* aminated (001) surface of monoclinic HfO2 with bridging NH2 and OH densities of 3.8 and 3.8 nm⁻², respectively, reaction Mo(CO)6 → MoC6O6* (in which its C bonds to the surface's O), 1.06 nm² periodic slab model: HSE06-D3(BJ)//r2SCAN+rVV10 (remark: r2SCAN+rVV10 missed its lab check on barriers; the slab has a lower form) activation energy from the adsorbed state 0.66 eV, ETS − E(separated reactants) -0.10 eV
* β-Si3N4(0001) with 6.0 OH and 6.0 NH per nm², carrying the product of O-H* + Ru(cymene)(chd) → O-Ru(cymene)(chd·H)*, reaction Ru(cymene)(chd·H)* + H2 → RuH(cymene)* + chd·H2, 1.50 nm² cell: HSE06-D3(BJ)//r2SCAN+rVV10 (remark: not checked against measurements; a lower path may exist; the saddle may be that of another motion; the slab has a lower form) activation energy from the adsorbed state 0.56 eV, ETS − E(separated reactants) 0.45 eV
* Si(100)-(2×1), with one H on each dimer atom, carrying the product of Si-H* + Ru(C6H6)(chd) → Si-Ru(C6H6)(chd·H)*, reaction Ru(C6H6)(chd·H)* + H2 → RuH(C6H6)* + chd·H2, 1.18 nm² periodic slab model: r2SCAN+rVV10 (remark: not checked against measurements; a higher saddle may lie on the way; a lower path may exist; the saddle covers only part of the step) activation energy from the adsorbed state 0.94 eV, ETS − E(separated reactants) 0.87 eV
* clean TiN (100) facet, reaction C2H5S2* → C2H4S + S* + H* at a full inhibitor layer of 1,2-ethanedithiol (bound by ethanedithiol → C2H5S2* + ½ H2; 3.4 per nm²), 1.78 nm² periodic slab model: optB88-vdW//r2SCAN+rVV10 (remark: r2SCAN+rVV10 missed its lab check on layers' densities and losses) energy barrier 2.28 eV, reaction energy to the adsorbed products 1.56 eV, energy change of reaction, with the gaseous product released from the surface 2.60 eV, desorption energy of the gaseous by-product 1.04 eV